r2SCAN meta-GGA gives an extra Cl atom in amorphous Ta50Si20N30 (mean over cells) (remark: not checked against measurements; a site's energy may be too low, if the glass itself settled; a most stable site has a host atom moved to another place, and a lower one may have been missed; the glass itself settled at a site, which makes this unsure; a learned potential made the glass) a zero-point energy correction to E_sol at the most stable site, Cl₂(g) reference of 0.03 eV.